Computed values

| Crystal | Space group | System | Functional | Remark | Result |
|---|---|---|---|---|---|
| InAl2P3 | Imm2 | - | r²SCAN | - | atomic volume 22.0 Å3/atom |
| Rb2AuCuSe2 | C2/m | -1% uniaxial strain along [100] | r²SCAN | - | static ε_r 7.3 |
| ordered Sr0.25Ca0.75O | Pm-3m | biaxially strained by +2% in the (001) plane | HSE06 | - | calculated minimum direct band gap 4.872 eV |
| NaAgCdGeSe4 | I-4 | uniaxial ε_[100] = +1%, ε_⊥ = 0 | evGW@r2SCAN | - | calculated minimum direct band gap 2.182 eV |
| ordered Hg0.25Cd0.75S0.5Te0.5 | P3m1 | - | PBEsol | - | elastic constant C44 11.62 GPa; VRH Poisson's ratio 0.366; aggregate compressional wave velocity V_P 3.323 km/s; polycrystalline transverse sound velocity 1.526 km/s; θ_D from elastic constants 166.0 K |
| BaSrAuGa | R3m | - | HSE06 | without LO-TO splitting | highest optical phonon frequency at Γ 150 cm⁻¹ |
| Pb3HgTe4 | Pm | - | PBEsol | - | atomic volume 38.8 Å3/atom |
| GeSi3 | P-4m2 | - | HSE06 | - | calculated band-gap energy 0.96 eV |
| ordered In0.125Ga0.375Al0.5Sb | R3m | - | MACE-MPA-0 (machine-learned potential) | - | B_0 49 GPa |
| SrFe2Sb2 | P-3m1 | - | PBEsol | - | polycrystalline transverse sound velocity 1.687 km/s; θ_D from elastic constants 198.7 K |
| Ti3MoGe2 | P2/m | - | LDA | - | calculated band-gap energy 0.00 eV |
| Ba2TeS | P4/mmm | - | B1WC | - | calculated band-gap energy 2.60 eV |